Computed values

hybrid DFT (HSE06) run on InRuO4 (P2/c) finished: computed bandgap = 2.21 eV
r2SCAN+rVV10 run on monoclinic Nb2S5 (C2/m) finished: computed bandgap = 0.00 eV
hybrid DFT (HSE06) run on LaB3O6 (C2/c) finished: computed bandgap = 7.41 eV
evGW0 run on trigonal RbK2Na6Sb3 (P-3m1) finished: computed bandgap = 2.12 eV
DFT (r2SCAN) run on monoclinic BiRuO4 (P21/c) finished: computed bandgap = 0.50 eV
DFT (r2SCAN) run on cubic BaSc2O4 (Fd-3m) finished: computed bandgap = 3.64 eV
r2SCAN+rVV10 run on monoclinic Ru2P2Se (P21/c) finished: computed bandgap = 0.00 eV
DFT (r2SCAN) run on trigonal In2MoO6 (P321) finished: computed bandgap = 2.43 eV
DFT (r2SCAN) run on orthorhombic NiAuB (Pmmm) finished: computed bandgap = 0.00 eV
r2SCANh run on trigonal LiCaCuS2 (P3m1) finished: computed bandgap = 2.92 eV
r2SCAN+U run on AgNiFe9F30 (P-1) finished: computed bandgap = 2.63 eV
r2SCAN+rVV10 run on triclinic Pt3P4 (P1) finished: computed bandgap = 0.00 eV
DD-r2SCANH with spin-orbit coupling run on NaInSe2 (I41/amd) finished: computed bandgap = 1.77 eV
hybrid DFT (HSE06) run on MgSiF6 (R-3) finished: computed bandgap = 10.61 eV
DFT (r2SCAN) run on orthorhombic Ag3RhHfO5 (Cmc21) finished: computed bandgap = 1.33 eV
r2SCAN+U run on FeOCl (Pmmn) finished: computed bandgap = 2.17 eV [measured: band gap 1.9 eV]
r2SCAN+rVV10 run on MoSbO5 (P1) finished: computed bandgap = 1.44 eV
hybrid DFT (HSE06) run on Cs2RbScF6 (Fm-3m) finished: computed bandgap = 8.82 eV
DD-RSH-CAM with spin-orbit coupling run on orthorhombic rubidium hexafluorogermanate (Fdd2) finished: computed bandgap = 10.38 eV
DFT (r2SCAN) run on monoclinic Zn2ZrGeN4 (Pc) finished: computed bandgap = 1.94 eV
hybrid DFT (HSE06) run on Sr2MnRuO6 (P2/c) finished: computed bandgap = 0.00 eV
hybrid DFT (HSE06) run on tetragonal magnesium indium telluride (I-4) finished: computed bandgap = 2.03 eV
hybrid DFT (HSE06) run on monoclinic KTlBiF6 (Pc) finished: computed bandgap = 3.23 eV
rev-vdW-DF2 run on rhombohedral HfSnSe3 (R-3) finished: computed bandgap = 0.59 eV
DFT (r2SCAN) run on orthorhombic SrCr3Si (Pmma) finished: computed bandgap = 0.00 eV
DFT (r2SCAN) run on monoclinic Ba3Ca2O5 (Cm) finished: computed bandgap = 2.86 eV
DD-r2SCANH run on cubic Si5P6H14 (I213) finished: computed bandgap = 8.17 eV
GW (G0W0 from r2SCAN) run on orthorhombic germanium diphosphide (Pbam), start: r²SCAN finished: computed bandgap = 2.03 eV
hybrid DFT (HSE06) run on BaMn4F11 (P21) finished: computed bandgap = 1.51 eV
DFT (r2SCAN) run on CaAg2HfO4 (P42/nnm) finished: computed bandgap = 2.16 eV
hybrid DFT (HSE06) run on Al2O3 (P61) finished: computed bandgap = 6.34 eV [measured: Al2O3 (α, R-3c): band gap 8.8 eV (direct)]
hybrid DFT (HSE06) run on cubic aluminum nitride (Pa-3) finished: computed bandgap = 3.56 eV [measured: AlN (P63mc): band gap 6.1 eV]